HSE06 ΔSCF on r²SCAN geometries run on α-quartz SiO2 [P3_221], As atom occupying a Si lattice site neighboring a C atom occupying an O lattice site, charge -1, atom: As with 1 C at 1.79 Å and 2 O at 1.85 to 1.89 Å, part of the defect (remark: such values missed their lab check) finished: As 3d BE shift referenced to the arsenic-on-silicon defect with charge +1 = -6.32 eV
scalar-relativistic r²SCAN run on two-atom system of uncharged Ta and Re in free space, lowest electronic state found, the interaction energy over the bare nuclei's repulsion (remark: not checked against measurements) finished: screening function at an interatomic distance of 1 Å = 0.00333
RPBE//rev-vdW-DF2 run on ring fragment cyclo[CH2CH2CH2CH2CH2CH] adsorbed on the Al-terminated Al3Ti(110) facet (remark: the same calculation in rev-vdW-DF2 missed its lab check) finished: formation energy (reference species: CH4(g), H2(g)) = 5.81 eV
r²SCAN+rVV10 run on Si(100)-(2×1), with one NH2 and one H on each dimer, and every NH2 on the same side of the row, band of the scissor of NH2 bonded to Si (3 modes per cell) at the reacting site after the step N-H* + MoO2Cl2 → N-MoO2Cl* + HCl, 1.2 nm² cell (remark: not checked against measurements; this method's intensities are noisy on Si and Ge, and weak ones by twofold or more; the product may have lower forms) finished: infrared band strength per cell for out-of-plane polarisation = 28 km/mol
r²SCAN+rVV10 run on a-Ta2O5 with 4.7 OH/nm², reaction O-Hf(C5H5)(NMe2)2* + H2O → O-Hf(C5H5)(NMe2)(OH)* + HNMe2 (co-reactant's ligand exchange; following O-H* + HfCp(NMe2)3 → O-Hf(C5H5)(NMe2)2* + HNMe2; the grafted Hf is bonded to one O of the surface), 1.27 nm² cell (remark: this method missed its lab check on barriers; a higher saddle may lie on the way; a lower path may exist; one patch of a glass that a learned potential made; other bonds change too; the barrier may be largely the molecule's release from another site) finished: reverse activation barrier measured from the adsorbed final state = 0.97 eV, overall energy barrier including desorption (largest rise from any state to a later one) = 1.34 eV
rev-vdW-DF2 run on CH3C(O)CHO + O → CH3C(O)CO + OH reaction with all species adsorbed on Cu(111) (remark: this method missed its lab check) finished: transition-state energy relative to the separately adsorbed reactants = 1.13 eV
transition-state theory on RPBE//r²SCAN+rVV10 run on H-covered GaN(0001)-2×2 with N adatoms, reaction Al(CH3)3(g) + H* → Al(CH3)2* + CH4(g) (exchange with a surface group; the molecule's C atom bonds to the surface group's H atom, and the rest of the molecule stays on the surface) at a surface N adatom, 1.05 nm² cell (remark: not checked against measurements; a lower path may exist) finished: log rate (base 10, s⁻¹ per free site) with the gas at 1 Torr as the initial state, at 700 °C = -4.0, log rate (base 10, s⁻¹ per free site) with the gas at 1 Torr as the initial state, at 900 °C = -3.2, log rate (base 10, s⁻¹ per free site) with the gas at 1 Torr as the initial state, at 1100 °C = -2.6
rev-vdW-DF2//r²SCAN+rVV10 run on amorphous TiO2 with 4.1 OH per nm², reaction [C2H5O]* + Ru(tmm)(CO)3 → [C2H5O]Ru(tmm)(CO)2* + CO (Ru(tmm)(CO)3 = tricarbonyl(trimethylenemethane)ruthenium) at a full inhibitor layer of ethanol (bound by EtOH + OH* → C2H5O* + H2O; 4.1 per nm²), less one molecule per cell,, 1.46 nm² cell (remark: not checked against measurements; an unconfirmed saddle; one patch of a glass that a learned potential made) finished: saddle-point energy relative to the isolated reactants = 1.20 eV, activation energy from the adsorbed state = 1.72 eV
LAK on r²SCAN geometries run on amorphous In-Ga oxide (In:Ga = 3:1), H atom (of a hydroxyl; nearest O at 1.007 and 1.71 Å; its O has In at 2.18 Å (which has 5 O), In at 2.25 Å (5 O), In at 2.29 Å (6 O)) at interstitial H (charge +1; as a hydroxyl; nearest metals In at 2.5 Å, In at 2.7 Å, In at 2.7 Å, Ga at 2.8 Å and Ga at 2.9 Å) (remark: such values missed their lab check, which had only other elements; a learned potential made the glass; includes a lasting rearrangement of the glass) finished: electric quadrupole coupling constant C_Q of the ²H nucleus = 0.178 MHz, EFG asymmetry parameter η = 0.03
r²SCAN+rVV10 run on a free-standing (100) film of 4 cation layers cut from polar orthorhombic (Pca21) HfO2, polar axis c, with 2 × (O replaced by 2 F) on each face per 25 Å² cell (remark: not checked against measurements) finished: surface energy (mean of both faces, relative to the crystal and free HF and H2O at 0 K) = -1.08 J m-2, energy with respect to the bulk monoclinic (P21/c) phase and isolated HF and H2O molecules at 0 K = -381.1 meV per cation, energy of the parent bulk crystal relative to the bulk monoclinic (P21/c) phase = 44.8 meV per cation, ΔE_rxn per O exchanged for 2 F (clean-slab reference, HF consumed, H2O formed, negative if favored) = -2.382 eV, size of the vacuum-level shift from one face to the other = 0.00 eV, ionisation potential shift relative to the clean slab (measured from the bulk valence band maximum, averaged over the two faces) = 1.54 eV
r2SCAN run on calcium-doped tetragonal Hf0.25Zr0.75O2 (space group P42/nmc) with Ca on 3.12% of its cation sites and compensating vacancies on 1.56% of its O sites, stress-free, one quasi-random Zr24Hf7CaO63 cell (remark: the same calculation in r2SCAN+rVV10 missed its lab check) finished: one third of the trace of the static dielectric tensor at fixed strain = 58.4, lowest principal clamped static permittivity ε^S = 19.9, intermediate principal value of the clamped static dielectric tensor = 73.9, largest principal static εr at constant strain = 81.4
r2SCAN run on layer-doped Pca21 HfO2 (Al cation fraction 6.25%, adjacent cation planes parallel to the ab plane filled in succession, charge compensated by vacancies on 1.56% of the O sublattice), stress-free, Hf30Al2O63 cell, uniform polarization reversal with the polar and spacer layers swapping roles (remark: the same calculation in r2SCAN+rVV10 missed its lab check; another path to the same state is lower; real films switch at far lower fields) finished: forward-switching intrinsic Ec, from the steepest gradient of the energy–polarization path = 15.3 MV/cm, intrinsic coercive field from the maximum slope of the switching path, backward = 14.7 MV/cm
ωB97M-V/C-PCM//B3LYP-D4 run on reaction of OH⁻ with the cyclic SiF2O(SiH2O) cluster in water (strained SiO2 model, breaking the Si–O bond of SiF2-O), 3 further explicit waters, etchant at 1 mol/L, associative path (remark: this method missed its lab check) finished: complexation free energy at 25 °C (reactant complex minus separated reactants) = 41.0 kJ mol⁻¹, G(adduct intermediate) − G(separated reactants) at 25 °C = -125.1 kJ mol⁻¹, G_rel(TS2) at 25 °C (Si–O bond rupture, isolated reactants = 0) = -120.7 kJ mol⁻¹, Gibbs free energy of the product complex relative to the separated reactants at 25 °C = -182.6 kJ mol⁻¹
r2SCAN run on antipolar orthorhombic (Pbca) HfO2 with In on 18.8% of the cation sites and compensating vacancies on 4.69% of the O sites, stress-free, one quasi-random Hf26In6O61 cell (remark: not checked against measurements) finished: pseudocubic lattice parameter, shortest axis = 5.057 Å, intermediate axis length of the pseudocubic unit cell = 5.087 Å, long-axis lattice parameter of the pseudocubic cell = 5.222 Å
r²SCAN with HSE06 band edges run on Ta3N5 [Cmcm], O on N's site, on the 8f site with 3 Ta neighbours at a mean 2.01 Å (remark: a further charge may be stable; this method missed its lab check) finished: highest thermodynamically stable charge state = 1 e, lower limit of the stable charge states = 0.00 e
HSE06-D3(BJ)//r²SCAN+rVV10 run on fluorinated bixbyite In2O3(111), with 3.4 F per nm², reaction In* + 3 F* + 3 Zn(C2H5)2(g) → In vacancy + In(C2H5)3(g) + 3 ZnF(C2H5)(g) at a top In atom (originally bonded to 3 O and 3 F), 1.78 nm² cell (remark: r2SCAN+rVV10 missed its lab check on which materials etch) finished: overall reaction energy per atom removed = 5.05 eV